DFT results

r2SCAN+rVV10 gives V<sub>3</sub>TeSe in Cmcm (remark: doubtful: it includes the strain energy of another functional's geometry) a mixing enthalpy with respect to I4/mmm V<sub>3</sub>Te<sub>2</sub> and I4/mmm V<sub>3</sub>Se<sub>2</sub> of 4.195 meV atom⁻¹.